First-principles data

LDA gives hexagonal FeSe [P63/mmc] ((0001) biaxial strain, ε = -1.5%) a density of states within about 0.2 eV of the Fermi energy of 1.222 states/eV per atom, an average Fermi velocity of 2.566 10⁵ m/s, a spin polarization near E_F of -45.13 % and a highest spin magnetic moment among all atomic sites of 1.950 μ_B.

PBEsol gives HfZrN2 [P4/mmm] ((001) biaxial strain, ε = -0.8%) a density of states within about 0.2 eV of the Fermi energy of 0.303 states/eV per atom, an average Fermi velocity of 10.20 10⁵ m/s, an energy relative to the unstrained structure of 3.305 meV atom⁻¹ and an average in-plane normal stress (+ tensile, − compressive) of -5.610 GPa.

PBE gives SrCaHg4Bi4 [P2/m] (remark: doubtful) a density of states within about 0.2 eV of the Fermi energy of 0.356 states/eV per atom.

LAK predicts that HfTi2TaSi4 [Pmmm] (at a pressure of 12 GPa) has a density of states within about 0.2 eV of the Fermi energy of 0.482 states/eV per atom.

PBEsol gives HfTi3N4 [P4/mmm] ((100) biaxial strain, ε = +1.5%) a density of states within about 0.2 eV of the Fermi energy of 0.424 states/eV per atom.

PBEsol gives Y3ScCu4 [Im-3m] ((111) biaxial strain, ε = +0.5%) a density of states within about 0.2 eV of the Fermi energy of 0.639 states/eV per atom, an energy relative to the unstrained structure of 0.395 meV atom⁻¹ and an average in-plane normal stress (+ tensile, − compressive) of 0.739 GPa.

PBE gives PtAg [P-6m2] a density of states within about 0.2 eV of the Fermi energy of 0.386 states/eV per atom and an average Fermi velocity of 8.785 10⁵ m/s.

LDA gives tetragonal WSi2 [I4/mmm] a density of states within about 0.2 eV of the Fermi energy of 0.086 states/eV per atom.

r²SCAN gives CaFe2P2 [I4/mmm] (cell parameters taken from BaFe2P2) a density of states within about 0.2 eV of the Fermi energy of 0.545 states/eV per atom.

PBE gives Zr3NiSi4 [Pm] a density of states within about 0.2 eV of the Fermi energy of 0.517 states/eV per atom.

PBEsol gives NbW [Pm-3m] a density of states within about 0.2 eV of the Fermi energy of 0.581 states/eV per atom, an average Fermi velocity of 8.256 10⁵ m/s and a ΔE (vs. Cmmm phase) of 7.36 meV atom⁻¹.

r²SCAN predicts that Nb2W2Mo [Cm] ((001) biaxial strain, ε = -1.5%) has a density of states within about 0.2 eV of the Fermi energy of 0.492 states/eV per atom, an energy relative to the unstrained structure of 7.263 meV atom⁻¹ and an average in-plane normal stress (+ tensile, − compressive) of -4.502 GPa.